DFT results

Task: estimate the DFT-HSE06 result for O2 Ra2 Rb2 S1 in C2/m, no. 12.
Answer: crystal density 5.013 g/cm3, average nearest-neighbor distance 2.760 Å, a-axis length 15.39 Å, b-axis lattice constant 4.302 Å, lattice parameter c 6.974 Å and angle β between the conventional lattice vectors a and c 99.71 °

In experiments on Xe (fcc, Fm-3m), the density is 3.78 g/cm³ (4 K).
Q: What does HSE06+D3 give for Xe in Pm3̄n, no. 223?
A: The crystal density is 2.893 g/cm3, the average nearest-neighbor distance is 4.348 Å, the a-axis length is 8.447 Å and the Xe-site bond distance averaged over the first neighbor shell is 4.867 Å.

Task: estimate the DFT-PBEsol result for Mg1 S3 Zn2 in P3m1, no. 156.
Answer: crystal density 3.424 g/cm3, average nearest-neighbor distance 2.338 Å, a-axis length 3.852 Å, lattice parameter c 9.482 Å and average S-site bond length (4 nearest neighbors) 2.363 Å

Q: What does DFT-PBEsol give for Cu1 Pt2 Si1 in C2/m, no. 12?
A: The crystal density is 14.87 g/cm3, the average nearest-neighbor distance is 2.474 Å, the a-axis length is 7.192 Å, the b-axis lattice constant is 7.529 Å, the lattice parameter c is 5.351 Å and the angle β between the conventional lattice vectors a and c is 132.0 °.

Q: What does DFT-r2SCAN give for ZnZr3 in Pmmn?
A: The crystal density is 6.782 g/cm3, the average nearest-neighbor distance is 2.991 Å, the a-axis length is 5.083 Å, the b-axis lattice constant is 5.997 Å, the lattice parameter c is 5.447 Å and the average Zn-site bond length (12 nearest neighbors) is 3.078 Å.

Q: What does DFT-HSE06 give for Ga3 In1 N5 Sc1 in Imm2, no. 44?
A: The crystal density is 6.982 g/cm3, the average nearest-neighbor distance is 2.125 Å, the a-axis length is 3.079 Å, the b-axis lattice constant is 4.415 Å, the lattice parameter c is 15.36 Å and the mean interatomic distance between scandium and its 6 nearest neighbouring atoms is 2.195 Å.

Task: estimate the r²SCAN+rVV10 result for Ba1 Ca2 I6 in R3̄m, no. 166.
Answer: crystal density 4.136 g/cm3, average nearest-neighbor distance 3.242 Å, a-axis length 4.648 Å, lattice parameter c 63.02 Å and average Ca-site bond length (6 nearest neighbors) 3.169 Å

Experimentally, unstrained Nb (Im-3m) has a density of 8.55 g/cm³ (298 K).
Task: estimate the DFT-r2SCAN result for Nb in Im-3m (-1% biaxial strain in the (001) plane).
Answer: crystal density 8.651 g/cm3, average nearest-neighbor distance 2.851 Å, minimum distance from Nb to its nearest neighbors 2.851 Å, longest center-to-vertex distance in the Nb coordination polyhedron 2.851 Å and out-of-plane strain ε_⊥ for the (001) orientation 1.068 %

Task: estimate the DFT-r2SCAN result for Be2Zn2Te3Se in Pm.
Answer: crystal density 5.271 g/cm3, average nearest-neighbor distance 2.425 Å, a-axis length 6.721 Å, b-axis lattice constant 4.051 Å, lattice parameter c 7.066 Å and angle β between the conventional lattice vectors a and c 90.22 °

Task: estimate the DFT-r2SCAN result for Hf1 Pt1 Si1 in F4̄3m, no. 216.
Answer: crystal density 11.97 g/cm3, average nearest-neighbor distance 2.625 Å, a-axis length 6.063 Å and shortest distance between platinum and a neighbouring atom 2.625 Å

Task: estimate the DFT-r2SCAN result for YNbGe in P4/nmm.
Answer: crystal density 6.638 g/cm3, average nearest-neighbor distance 2.848 Å, a-axis length 4.037 Å, lattice parameter c 7.812 Å and average Ge-site bond length (9 nearest neighbors) 2.909 Å

Task: estimate the rVV10 result for Cl6 Li1 Re1 in C2/m, no. 12.
Answer: crystal density 3.658 g/cm3, average nearest-neighbor distance 2.358 Å, a-axis length 6.174 Å, b-axis lattice constant 10.49 Å, lattice parameter c 6.083 Å and angle β between the conventional lattice vectors a and c 110.7 °